Task: estimate the MS0 result for phosphorus(V) bromide(010) (Pbcm) (8.8 Å film) (remark: doubtful: it includes the strain energy of another functional's geometry).
Answer: specific surface energy 0.0 J m-2

Q: What does WC give for Sc4TiN4(100) (I4/m) (3.5 Å film) (remark: doubtful: it includes the strain energy of another functional's geometry)?
A: The specific surface energy is 2.1 J m-2.

Task: estimate the HISS result for NbPt2(110) (I4/mmm) (4.8 Å film) (remark: doubtful: it includes the strain energy of another functional's geometry).
Answer: specific surface energy 2.0 J m-2

Q: What does r2SCAN give for the (010) surface of K2HOCl (P21/m) (8.3 Å film)?
A: The specific surface energy is 0.3 J m-2.

Q: What does PET-MAD-S 1.6 (machine-learned potential) give for Au8In(100) (C2/m) (8.6 Å film)?
A: The specific surface energy is 1.0 J m-2.

Q: What does r2SCAN give for the (001) surface of Np (Pnma) (3.5 Å film)?
A: The specific surface energy is 2.4 J m-2.

Q: What does r2SCAN give for TlGaO2(010) (Ima2) (8.0 Å film)?
A: The specific surface energy is 0.9 J m-2.

Task: estimate the r2SCAN+SOC result for IrZnIn2(11-20) (P6_3/mmc) (11.1 Å film) (remark: doubtful: it includes the strain energy of another functional's geometry).
Answer: specific surface energy 1.1 J m-2